Computed values

1. Au8Sn [I4/mmm]: PET-OMat-S (machine-learned potential) energy of formation -0.03 eV per atom
2. KYIn2I5Cl [P1]: DFT-LDA (remark: doubtful: it includes the strain energy of another functional's geometry) energy of formation -1.35 eV per atom
3. Pb3Si5 [I-42m]: r2SCAN+rVV10 energy of formation 0.39 eV per atom
4. ZrHfNiSi3 [Amm2]: MACE-MPA-0 (machine-learned potential) energy of formation -0.55 eV per atom
5. Sr2AgAuO4 [C2/m]: r2SCAN meta-GGA energy of formation -1.65 eV per atom
6. Ag2CuAsS4 [I-4]: r2SCAN meta-GGA energy of formation -0.21 eV per atom
7. BaCuAlSi2 [I-4m2]: r2SCAN+SOC energy of formation -0.32 eV per atom
8. NbRuCo2 [P4/mmm]: HSE06 hybrid DFT energy of formation 0.15 eV per atom
9. SrCuSi [P4/nmm]: DFT (PBEsol) energy of formation -0.36 eV per atom
10. Al6PSb5 [Pmm2]: DFT-LDA (remark: doubtful: it includes the strain energy of another functional's geometry) energy of formation -0.24 eV per atom
11. Zr4Nb4Al3Ga [Amm2]: HSE06 hybrid DFT energy of formation -0.40 eV per atom
12. Ag2CdSiSeTe3 [Cm]: PBEsol+D3 energy of formation -0.07 eV per atom
13. CdHg2ZnTe4 [I-4]: r2SCAN meta-GGA energy of formation -0.38 eV per atom
14. BaLaCuO4 [I4mm]: r2SCAN+D4 energy of formation -2.45 eV per atom
15. MgZn3Hg2S5Se [Cm]: DFT-LDA (remark: doubtful: it includes the strain energy of another functional's geometry) energy of formation -0.72 eV per atom
16. InAlPBi [Pmc21]: MS1 energy of formation -0.14 eV per atom